{"formula": "trigonal Ga3Bi2SbSe6Te3", "sg": "No. 157", "xc": "DFT-LDA", "remark": "doubtful: it includes the strain energy of another functional's geometry", "energy of mixing from GaSbSe2Te and GaBiSe2Te in the P3m1 structure [meV/atom]": 1.732}